With r2SCAN on HSE06 geometries, we obtain for the complex formed by hafnium-site barium and the copper interstitial in monoclinic HfO2 (P2_1/c, #14) (charge +1, spin 1, about C1 symmetry, nucleus: Cu with 4 O at 1.90 to 1.93 Å and 2 Hf at 2.55 to 2.56 Å, part of the defect and with the most spin) (remark: transition-metal guests' couplings missed their lab check; much of the isotropic part may be the PAW potential's error; the orbital term is left out, and may be large) a ⁶³Cu isotropic hyperfine constant of -178 MHz. Calculations on magnesium-site copper in rock-salt MgO (charge +1, spin 1, about Oh symmetry, nucleus: Cu with 6 O at 2.03 Å, part of the defect and with the most spin) with PBEsol on HSE06 geometries (remark: transition-metal guests' couplings missed their lab check; much of the isotropic part may be the PAW potential's error; the orbital term is left out, and may be large) yield a ⁶³Cu isotropic hyperfine constant of -183 MHz. Calculations on Mg on Al's site next to interstitial Cu in alpha-Al2O3 (R-3c) (charge +1, spin 1/2, about C1 symmetry, nucleus: Cu with 6 O at 1.94 to 2.09 Å, 1 Mg at 2.20 Å and 1 Al at 2.26 Å, part of the defect and with the most spin) with DD-PBE0 on HSE06 geometries (remark: transition-metal guests' couplings missed their lab check; much of the isotropic part may be the PAW potential's error; the orbital term is left out, and may be large) yield a ⁶³Cu isotropic hyperfine constant of -301 MHz.